With hybrid DFT (HSE06), we obtain for the (Hf_In + F_i) complex in bixbyite In2O3 [Ia-3, no. 206] (charge +1, spin 1/2, on the In site with 6 O at a mean 2.19 Å, about C1 symmetry, nucleus: F with 1 Hf at 2.07 Å, 1 In at 2.17 Å and 1 O at 2.23 Å, part of the defect, 2.23 Å from the atom with the most spin) (remark: a lower, rearranged state exists; in a test radical the isotropic part was over 25% off the all-electron value) a principal ¹⁹F hyperfine value (smallest in size) of 7.08 MHz, a principal ¹⁹F hyperfine value (middle in size) of 10.4 MHz, a principal ¹⁹F hyperfine value (largest in size) of 440 MHz and a core-polarization part of the isotropic ¹⁹F hyperfine coupling of -100 MHz.
With hybrid DFT (HSE06), we obtain for the (F_O + F_O) complex in zircon-type HfSiO4 (charge +1, spin 1/2, about C2 symmetry, nucleus: F with 1 Si at 1.79 Å and 2 Hf at 2.22 to 2.35 Å, part of the defect, 1.79 Å from the atom with the most spin, mean of 2 alike) (remark: this charge is never the stable one; in a test radical the isotropic part was over 25% off the all-electron value) a principal ¹⁹F hyperfine value (smallest in size) of 774 MHz, a principal ¹⁹F hyperfine value (middle in size) of 783 MHz, a principal ¹⁹F hyperfine value (largest in size) of 1227 MHz and a core-polarization part of the isotropic ¹⁹F hyperfine coupling of -88.0 MHz.
With hybrid DFT (HSE06), we obtain for the (F_O + V_O) complex in theta-Al2O3 [C2/m, no. 12] (charge 0, spin 1/2, on the O site with 3 Al at a mean 1.83 Å and the O site with 3 Al at a mean 1.79 Å, about C1 symmetry, nucleus: F with 3 Al at 1.92 to 2.14 Å, part of the defect, 2.14 Å from the atom with the most spin) (remark: in a test radical the isotropic part was over 25% off the all-electron value) a principal ¹⁹F hyperfine value (smallest in size) of 292 MHz, a principal ¹⁹F hyperfine value (middle in size) of 294 MHz, a principal ¹⁹F hyperfine value (largest in size) of 359 MHz and a core-polarization part of the isotropic ¹⁹F hyperfine coupling of -7.68 MHz.